Calculated properties

* the gas-phase protolysis SiHF(CH3)2 + HF → SiHF2CH3 + CH4: ωB97M-V//ωB97X-D3(BJ) Eckart tunneling factor at the highest transition state (100 °C) 1.8, Eckart tunneling factor at the highest transition state (200 °C) 1.4, Eckart tunneling factor at the highest transition state (300 °C) 1.3, Eckart tunneling factor at the highest transition state (400 °C) 1.2
* bare Ir(111), surface Ir atom (bonded to 9 Ir, and to C of the adsorbate; 0.1 Å above the adsorbate-free surface's top heavy atom) beside the adsorbed product of the step OMe* → O* + CH3* (earlier: OMe is adsorbed alone), coverage 0.98 per nm²: r²SCAN+rVV10 (remark: the product may have lower forms) shortest bond length Ir-Ir 2.69 Å, longest bond length Ir-Ir 2.79 Å, bond length Ir-C (to the adsorbate) 2.11 Å
* elementary step Co(CH3N(CH3)CH2CHN(CH3)CH3)(ads) → Co(ads) + CH3N(CH3)CH2CHN(CH3)CH3(ads) on the mixed Co/Si-terminated CoSi2(110) surface: RPBE//rev-vdW-DF2 (remark: this method puts whole depositions too far uphill) reaction energy (each species adsorbed separately) -0.53 eV
* breaking of the Si-N bond of the SiN_x model cluster Si(OH)F2-NHSiH3 by the H3PO4/H3O⁺ pair in water, with 3 extra water molecules treated explicitly, 1 mol L⁻¹ preassembled etchant, via an associative pathway: ωB97M-V/SMD//B3LYP-D4 (remark: this method missed its lab check; the change with temperature is unreliable; ωB97M-V's Si-N barriers are far below those from measured etch rates) Gibbs energy barrier at 80 °C (largest rise from the reactants or any minimum reached first) 62.9 kJ/mol, log10 of the Eyring rate per bond in s⁻¹ (80 °C, 1 mol/L of preassociated etchant) 3.6, Gibbs energy barrier at 160 °C (largest rise from the reactants or any minimum reached first) 80.7 kJ/mol, log10 of the Eyring rate per bond in s⁻¹ (160 °C, 1 mol/L of preassociated etchant) 3.2
* Al2Cu (space group I4/mcm, #140), substitutional Mn-Mn pair on Cu sites, structure: θ phase, supercell size: 96 sites: r2SCAN Mn-Mn distance (in the most stable configuration found) 2.33 Å
* gas-phase dissociation LaH(tBu)2 → LaH(tBu) + tBu: ωB97M-V//ωB97X-D3(BJ) (remark: not checked against measurements) bond dissociation energy at 0 K 2.50 eV
* monoclinic HfO2 (space group P21/c, #14), N-for-O substitution neighboring an Y-for-Hf substitution, charge +3, spin 1/2, on the O site with 3 Hf at a mean 2.08 Å, about C1 symmetry, nucleus: Hf with 7 O at 2.03 to 2.49 Å, 3.41 Å from the atom with the most spin: DD-PBE0 on HSE06 geometries net spin on the atom (in its Voronoi cell) 0.006 electrons
* P21/c ZrO2 with 3.12% of the cations replaced by Zn, charge-balanced by O vacancies at 1.56% site concentration, in-plane lattice fixed to the polar phase's (111) plane at +2% biaxial strain, most stable orientation of this phase, one Zr31ZnO63 special quasirandom structure: r²SCAN+rVV10 mean bond length of Zn 2.125 Å
* diamond cubic Si, substitutional In neighboring an interstitial Fe atom, minimum-energy configuration at every charge state: HSE06 transition level above valence band (+1/0) 0.17 eV, pressure coefficient of the transition level's height above the valence band (+1/0) -12 meV/GPa, pressure coefficient of the transition level's depth below the conduction band (+1/0) -6 meV/GPa
* InN (P63mc) with S on 6.25% of the N sites (2.0×10²¹ cm⁻³), periodic array of neutral dopants, at the undoped r2SCAN lattice, no spin-orbit coupling: HSE06 on r²SCAN geometries (remark: this method missed its lab check) calculated change in the band gap on doping (between the host-like band edges) -0.086 eV
* ZrHfO4 (space group Pc, #7), C-for-O substitution neighboring an Y-for-Hf substitution, polar orthorhombic phase, Hf and Zr in alternate (001) planes, charge -1, at a 4-fold site of O, C1 symmetry, atom: the defect's C, with 1 O, 2 Zr, 1 Hf and 1 Y as neighbours: r2SCAN on-site force constant (stiffest axis, with all other atoms held) 28.4 eV/Å², on-site force constant (middle axis, with all other atoms held) 15.2 eV/Å², on-site force constant (softest axis, with all other atoms held) 12.3 eV/Å²
* the aqueous cleavage of the In-N bond of In(OH)2(H2O)-NH2 (a cluster model of InN) by acid hydrolysis with H3O⁺, 3 further explicit waters, etchant at 1 mol/L, hydrolysis: ωB97M-V/C-PCM//B3LYP-D4 (remark: this method missed its lab check; the change with temperature is unreliable; the metal has fewer neighbors than in many solids, so may react far more easily than its film; the metal may hold too few waters; ωB97M-V's barriers on metals are below measured ones) log10 of the Eyring rate per bond in s⁻¹ (80 °C, 1 mol/L of etchant) 3.4, log10 of the Eyring rate per bond in s⁻¹ (160 °C, 1 mol/L of etchant) 5.1
* amorphous SiBCN with 8% H (modelled as Si28B24N54C8H10), reaction B-C + CH3OH → B-OCH3 + H-C of one molecule with one B-C bond, at one 1.53 Å bond picked for a low transition state, with the attacked B bonded to 2 N and 1 C, and the leaving C to 2 B and 2 Si at angles of 86°, 113° and 129° to the bond, in the product: r²SCAN+rVV10 (remark: the glass is a bond-switching model) Bader charge of the attacked B 2.30 e, Bader charge of the leaving C -2.00 e, Bader charge of the molecule's O -1.37 e, Bader charge of the transferred H -0.02 e
* zinc-blende GaAs (space group F-43m), interstitial Ti, net spin 2 μB at charge +2 and 3 μB at charge +1: HSE06 + one-dimensional multiphonon theory (remark: from an extrapolated curve; other routes probably dominate; depends on where the coupling is taken; such values missed their lab check badly, and real capture can be far faster) direct multiphonon capture cross-section at 300 K (hole capture at charge +1) 1.4e-23 cm², direct multiphonon capture cross-section at 450 K (hole capture at charge +1) 4.6e-22 cm², direct multiphonon capture coefficient at 300 K (hole capture at charge +1) 2.1e-16 cm³/s, activation energy of the capture cross-section near 300 K (hole capture at charge +1) 0.23 eV
* polar orthorhombic (Pca21) HfO2 with Al on 12.5% of the cation sites, Si on 6.25% of the cation sites and compensating vacancies on 3.12% of the O sites, stress-free, one quasi-random Hf26Al4Si2O62 cell, uniform polarization reversal with the polar and spacer layers swapping roles: PBEsol (remark: not checked against measurements; includes an atom's hop to another site) switching barrier 85.5 meV per formula unit, energy of the reversed state relative to the start, with the dopants left in place -24.9 meV per formula unit, spontaneous polarization (half the charge switched along c) 40.0 μC/cm²
* the aqueous cleavage of the Si-N bond of Si(OSi(OH)3)(OH)2-NHSiH3 (a cluster model of nitride with silica on it) by H3PO4 with H3O⁺, 3 further explicit waters, etchant at 1 mol/L, its parts already together, associative path: ωB97M-V/SMD//B3LYP-D4 (remark: this method missed its lab check; ωB97M-V's Si-N barriers are far below those from measured etch rates) Gibbs energy barrier at 25 °C (largest rise from the reactants or any minimum reached first) 26.0 kJ/mol, log10 of the Eyring rate per bond in s⁻¹ (25 °C, 1 mol/L of preassociated etchant) 8.2
* β-Ga2O3 (space group C2/m, #12), Zn-for-Ga substitution, Ga site with 4 O ligands, mean bond length 1.84 Å, net spin moment 1 μB when the charge is 0 and 0 μB when it is -1, metastable geometry at charge -1: DD-r²SCAN (remark: such values missed their lab check) vertical emission energy if radiative (electron capture at charge 0) 2.28 eV, vertical photoionization energy (electron release from charge -1) 4.95 eV
* Al2Pt (space group Fm-3m, #225), vacancy-mediated Be diffusion, Al-site substitutional–vacancy pair, vacancy also on the Al site: optB86b-vdW on r²SCAN geometries (remark: not checked against measurements; activation energies built on it missed their lab check) migration barrier (in all three dimensions) 0.93 eV, top of the highest hop in which the guest moves (above the lowest guest-vacancy pair) 0.93 eV
* α-cristobalite SiO2(101) with 4.9 single silanols per nm², band of the O-H stretch of weakly hydrogen-bonded OH bonded to Si (the lower in wavenumber of 2 such; 2 modes per cell) at the reacting site before the step O-H* + HfBr4 → O-HfBr3* + HBr, 1.6 nm² cell: r²SCAN+rVV10 (remark: such values missed their lab check in r2SCAN+rVV10) harmonic wavenumber (intensity-weighted mean) 3696 cm-1, harmonic wavenumber with D in place of H 2692 cm-1
* uncovered (110) face of tungsten, Si atom (in C5H13O2Si; bonded to 2 O and C, and to W of the surface) of reacted Si(nPr)(OMe)3 (split into C5H13O2Si (on W) and CH3O (on W)), adsorption density 0.67 nm⁻²: r²SCAN ΔSCF on r²SCAN+rVV10 geometries (remark: not checked against measurements; other products may be lower) core-level Si 2p3/2 binding-energy shift (relative to Si bonded to 3 O and C in gaseous Si(nPr)(OMe)3, after adding the adsorbate-free surface's work function) -1.40 eV, initial-state part of the Si 2p3/2 shift (relative to Si bonded to 3 O and C in gaseous Si(nPr)(OMe)3, after adding the adsorbate-free surface's work function) 1.51 eV, final-state (screening) part of the Si 2p3/2 shift (relative to Si bonded to 3 O and C in gaseous Si(nPr)(OMe)3, after adding the adsorbate-free surface's work function) -2.91 eV
* amorphous Ga-Zn mixed oxide with a molar Ga-to-Zn ratio of 1:1, O atom (bonded to 1 Ga and 3 Zn; 3.96 Å from the defect) at an O vacancy (charge 0; the missing O was bonded to 2 Ga and 1 Zn; nearest metals Zn at 1.4 Å, Ga at 1.7 Å, Ga at 3.0 Å, Ga at 3.1 Å and Ga at 3.4 Å): HSE06 on r²SCAN geometries (remark: such values missed their lab check; a learned potential made the glass) quadrupole coupling C_Q of ¹⁷O -2.63 MHz
* CH2OH adsorbed on the MeCp-precovered Rh(111) surface (1.9 MeCp/nm²), slab cell with a surface area of 1.57 nm²: rev-vdW-DF2 shortest bond from adsorbate C to surface Rh 2.06 Å, shortest bond from adsorbate O to surface Rh 2.35 Å, C-H bond length within the adsorbate 1.10 Å, C-O bond length within the adsorbate 1.46 Å, O-H bond length within the adsorbate 0.99 Å
* intermediate of the gas-phase ligand exchange Ru(CH3)Cp(CO)2 + GeH4 → RuHCp(CO)2 + GeH3CH3, singlet state, reacting bonds present: old Ru–C and new Ru–H only: ωB97X-D3(BJ) Ru-C distance (bond that the reaction breaks) 2.19 Å, Ru-C Mayer bond order (bond that the reaction breaks) 0.78, Ge-H distance (bond that the reaction breaks) 2.08 Å, Ge-H Mayer bond order (bond that the reaction breaks) 0.14, Ru-H distance (bond that the reaction forms) 1.56 Å, Ru-H Mayer bond order (bond that the reaction forms) 0.77
* Al3InAs4 (space group P-43m, #215), Ir-for-Al substitution, ordered phase of the alloy: G₀W₀@r²SCAN + r²SCAN relaxation energies (remark: spin-orbit coupling matters here, and is left out; less sure for a partly filled d or f shell; a charge may not be stable; not converged with the cell's size; not checked against measurements) transition level above valence band (+2/+1) 0.26 eV
* the gas-phase dissociative ionization e⁻ + AsMe2(OtBu) → AsMe2 + OtBu⁺ (rearranged) + 2 e⁻: ωB97M-V//ωB97X-D3(BJ) (remark: not checked against measurements) thermochemical threshold energy at 0 K 8.94 eV
* a regular Al-O bond near the interface of Al2O3 on Si(001), 1.8 Å into the amorphous Al2O3 from interface 1, the upper (001) face of Si against Al2O3, total charge 0, reaction: Al-O + H2 → Al-H + H-O: r²SCAN+rVV10 (remark: one path at one site in one model; not checked against measurements) forward barrier 1.45 eV, reverse barrier 0.46 eV, reaction energy (final less initial state) 0.99 eV
* chlorine substituting for oxygen in amorphous indium zinc oxide with In:Zn = 1:3, O site with initial bond lengths O–In = 2.08, 2.11, 2.35 Å and O–Zn = 2.15 Å: r2SCAN (remark: a learned potential made the glass; not checked against measurements; one site in one model; includes a lasting rearrangement of the glass) Fermi level, counted upwards from the conduction band minimum, at which the ion takes two electrons and parts into a neutral O vacancy and a distant ion (charge +1) 0.54 eV
* gaseous GaMe2(iPr), name: isopropyldimethylgallium: binary-encounter-Bethe (BEB) theory on Hartree-Fock orbitals with an ωB97M-V threshold (remark: this method missed its lab check) peak total electron-impact ionization cross section 17.4 Å²
* Ge(100)-(2×1), with one OH and one H on each dimer, and every OH on the same side of the row, surface Ge atom (bonded to H and 2 Ge, and to F of the adsorbate; 1.6 Å below the adsorbate-free surface's top heavy atom) beside reacted ClF3 (split into ClF (with no bond to the surface) and 2 × F (on Ge)), coverage 0.78 per nm²: HSE06 ΔSCF on r²SCAN+rVV10 geometries (remark: a 3p hole stands in for the 3d one; other products may be lower) core-level Ge 3d5/2 binding energy (from the vacuum level of the adsorbate-free surface, calibrated to one measured line) 34.68 eV, core-level Ge 3d5/2 binding-energy shift (relative to the substrate's own line) 0.73 eV
* amorphous In-Ga-Zn-O (In:Ga:Zn = 3:2:1), O atom (bonded to 2 In and 1 Ga; 2.88 Å from the defect) at an O vacancy holding one H (charge -1; as H on metal; the missing O was bonded to 1 In, 1 Ga and 1 Zn; nearest metals Zn at 1.9 Å, Ga at 1.9 Å, In at 2.2 Å, Ga at 3.2 Å and In at 3.7 Å): HSE06 on r²SCAN geometries (remark: such values missed their lab check; a learned potential made the glass; metals trap two of the electrons, and in HSE06 such forms are almost never as stable as charge +1) quadrupole coupling C_Q of ¹⁷O 5.74 MHz
* uncovered (111) face of aluminum, surface Al atom (bonded to 6 Al, and to N of the adsorbate; 0.9 Å above the adsorbate-free surface's top heavy atom) beside intact adsorbed HfCp(NMe2)3, adsorption density 0.91 nm⁻²: r²SCAN+rVV10 shortest bond length Al-Al 2.87 Å, longest bond length Al-Al 2.96 Å, bond length Al-N (to the adsorbate) 2.06 Å
* gaseous Ru(PhEt), name: (ethylbenzene)ruthenium: binary-encounter-Bethe (BEB) theory on G0W0 levels//ωB97X-D3(BJ) (remark: not checked against measurements) electron-impact ionization rate coefficient (Maxwellian electrons, kT = 2 eV) 3.4e-15 m³/s, electron-impact ionization rate coefficient (Maxwellian electrons, kT = 3 eV) 1.5e-14 m³/s, electron-impact ionization rate coefficient (Maxwellian electrons, kT = 5 eV) 6.6e-14 m³/s, electron-impact ionization rate coefficient (Maxwellian electrons, kT = 10 eV) 2.6e-13 m³/s